First-principles data

We ran HSE06 ΔSCF on r2SCAN+rVV10 geometries on a surface Hf atom (bonded to 6 O, and to O of the adsorbate; 1.5 Å below the adsorbate-free surface's top heavy atom; one of 2 alike) beside intact adsorbed Hf(OtBu)4 on hydroxylated m-HfO2(-111) slab with 2.3 singly coordinated and 2.3 bridge-bonded OH groups per nm² of surface (surface concentration Γ = 0.57 nm⁻²) (remark: its lab check passed, but had no case like this; less sure for a transition metal in a compound) and found that its Hf 4f7/2 core-level shift with respect to the substrate line is 0.01 eV.